amorphous Ga-Zn-O with Ga:Zn = 5:1, O atom (bonded to 3 Ga; 3.93 Å from the defect) at interstitial H (charge -1; as a hydroxyl; nearest metals Ga at 2.3 Å, Zn at 2.8 Å, Ga at 3.0 Å, Ga at 3.1 Å and Ga at 3.1 Å)
functional: r2SCAN meta-GGA
remark: such values missed their lab check; a learned potential made the glass; metals trap two of the electrons, and in HSE06 such forms are almost never as stable as charge +1
¹⁷O QCC (C_Q): 5.44 MHz
asymmetry parameter η of the electric field gradient tensor: 0.67

a-In–Ga–Zn–O with cation ratio In:Ga:Zn = 2:2:1, O atom (bonded to 2 In and 1 Ga at 1.81 to 2.17 Å), pristine structure from quench run 3
functional: r²SCAN with semicore states
remark: such values missed their lab check; a learned potential made the glass
¹⁷O QCC (C_Q): 4.13 MHz

low-density a-InGaZnO4 model with ρ = 5.53 g·cm⁻³, O atom (bonded to 1 In, 1 Ga and 2 Zn; 3.91 Å from the defect) at an O vacancy holding one H (charge -1; as H on metal; the missing O was bonded to 2 In and 1 Ga; nearest metals In at 1.9 Å, Ga at 1.9 Å, In at 2.1 Å, Zn at 3.9 Å and Zn at 3.9 Å)
functional: r2SCAN meta-GGA
remark: such values missed their lab check; a learned potential made the glass; metals trap two of the electrons, and in HSE06 such forms are almost never as stable as charge +1; the sign means little, as η is near 1
¹⁷O QCC (C_Q): -3.03 MHz
asymmetry parameter η of the electric field gradient tensor: 0.92

a-In–Ga–Zn–O with cation ratio In:Ga:Zn = 3:1:1, O atom (bonded to 1 In and 2 Ga; to 2 In and 2 Ga without the defect; 1.95 Å from the defect) at an O vacancy (charge +2; the missing O was bonded to 1 In and 2 Ga; nearest metals Ga at 2.0 Å, In at 2.1 Å, Ga at 2.3 Å, Zn at 2.7 Å and In at 3.4 Å)
functional: HSE06 on r²SCAN geometries
remark: such values missed their lab check; a learned potential made the glass
¹⁷O QCC (C_Q): 5.57 MHz